Calculations on the Si_{Al} defect in Al2GaHf (I4/mmm) (1 in 18) with HSE yield a substitutional energy of -0.04 eV.
With GGA-PBEsol, we obtain for the Pd2Ti3(1 1 0) surface (P4/mmm) (6.0 Å film) a work function Φ of 4.16 eV.
Calculations on a sheet of WSTe (R3m) (4 layers) with r2SCAN+rVV10+SOC (remark: doubtful) yield a VBM depth below vacuum of 3.57 eV.
With mBEEF, we obtain for the In_{Rh} defect in RhTi2 (I4/mmm) (20% In) an electronic DOS in a window of about ±0.4 eV centered on the Fermi energy of 0.633 states/eV per atom.